Calculations on monoclinic Fr2AsOCl3F2 (space group Cm) with r²SCAN yield a highest Γ-point phonon frequency of the simulation cell of 851.8 cm⁻¹ and a ΔE_mix vs. I4mm Fr2AsOF5 and I4mm Fr2AsOCl5 of 13.88 meV per atom.
Calculations on rhombohedral CsLi2BiBr6 (space group R-3) ((10-10) in-plane biaxial strain of -1%) with r²SCAN yield a mean atomic volume of 36.8 A^3/atom.
Calculations on monoclinic AuPdIn2 (space group Pm) with HSE (remark: doubtful) yield a mean carrier speed at the Fermi energy of 9.716 10⁵ m/s.
Calculations on Pt4Pb (space group I4/m) with HSE yield a mean atomic volume of 16.6 A^3/atom.